Simulation summary

Formula & Space group & Functional & Result \\
\hline
wurtz-stannite SnCdLi2S4 & - & DFT-r2SCAN & elastic constant (C44) 13.7 GPa; elastic constant (C55) 14.3 GPa; elastic constant (C66) 14.3 GPa \\
ZnMgLa2Se5 & Cmc21, orthorhombic & DFT-r2SCAN & elastic constant (C44) 28.5 GPa; elastic constant (C55) 39.9 GPa; elastic constant (C66) 33.6 GPa \\
SnMgBa2S5 & Cmc21, orthorhombic & r2SCAN+rVV10 and r2SCAN & elastic constant (C44) 19.1 GPa; elastic constant (C55) 24.3 GPa; elastic constant (C66) 26.3 GPa \\
MgZn7O8 & Cm & DFT-r2SCAN & elastic constant (C44) 41.1 GPa; elastic constant (C55) 39.7 GPa; elastic constant (C66) 39.8 GPa; elastic constant (C15) 0.0 GPa; elastic constant (C25) -0.2 GPa; elastic constant (C35) 0.2 GPa \\
V2TiBi6O16 & C2, monoclinic & DFT-r2SCAN & elastic constant (C44) 35.6 GPa; elastic constant (C55) 40.8 GPa; elastic constant (C66) 14.1 GPa; elastic constant (C15) -12.5 GPa; elastic constant (C25) -3.3 GPa; elastic constant (C35) -7.7 GPa \\
AlGaO3 & R32, rhombohedral & DFT-r2SCAN & elastic constant (C11) 452 GPa; elastic constant (C12) 180 GPa; elastic constant (C13) 132 GPa; elastic constant (C33) 434 GPa; elastic constant (C44) 113 GPa; elastic constant (C14) 21.6 GPa \\
In2Zn3Se6 & R3, rhombohedral & r2SCAN+rVV10 and r2SCAN & elastic constant (C11) 80.2 GPa; elastic constant (C12) 35.9 GPa; elastic constant (C13) 22.8 GPa; elastic constant (C33) 94.3 GPa; elastic constant (C44) 18.0 GPa; elastic constant (C14) 0.0 GPa \\
CdZn3S4 & P-43m & DFT-r2SCAN & elastic constant (C11) 96.8 GPa; elastic constant (C12) 61.8 GPa; elastic constant (C44) 40.4 GPa \\
Mg2SmH7 & P41212, tetragonal & DFT-r2SCAN & elastic constant (C11) 127 GPa; elastic constant (C12) 52.4 GPa; elastic constant (C13) 37.8 GPa; elastic constant (C33) 128 GPa; elastic constant (C44) 47.5 GPa; elastic constant (C66) 66.8 GPa \\
WMg3N4 & Pmn21, orthorhombic & DFT-r2SCAN & elastic constant (C44) 68.7 GPa; elastic constant (C55) 73.5 GPa; elastic constant (C66) 60.7 GPa \\
Ca5NbN5 & Cm & DFT-r2SCAN & elastic constant (C46) 5.9 GPa \\
cation-ordered orthorhombic TiZnN2 & - & DFT-r2SCAN & elastic constant (C11) 264 GPa; elastic constant (C12) 139 GPa; elastic constant (C13) 127 GPa; elastic constant (C22) 254 GPa; elastic constant (C23) 132 GPa; elastic constant (C33) 231 GPa \\
HgAg2SiSe2S2 & C2, monoclinic & DFT-r2SCAN & elastic constant (C44) 15.7 GPa; elastic constant (C55) 13.3 GPa; elastic constant (C66) 19.1 GPa; elastic constant (C15) -4.3 GPa; elastic constant (C25) -0.9 GPa; elastic constant (C35) 4.0 GPa \\
HgAg2SiTe3Se & Cm, monoclinic & r2SCAN+rVV10 and r2SCAN & elastic constant (C44) 17.4 GPa; elastic constant (C55) 19.6 GPa; elastic constant (C66) 8.7 GPa; elastic constant (C15) -0.5 GPa; elastic constant (C25) 1.6 GPa; elastic constant (C35) -0.1 GPa \\
C3H4KN7O & P21, monoclinic & r2SCAN+rVV10 and r2SCAN & elastic constant (C11) 22.1 GPa; elastic constant (C12) 13.8 GPa; elastic constant (C13) 19.0 GPa; elastic constant (C22) 36.5 GPa; elastic constant (C23) 21.1 GPa; elastic constant (C33) 88.2 GPa \\
Cu3NbTe2S2 & Cmm2 & DFT-r2SCAN & elastic constant (C44) 20.8 GPa; elastic constant (C55) 19.3 GPa; elastic constant (C66) 30.6 GPa \\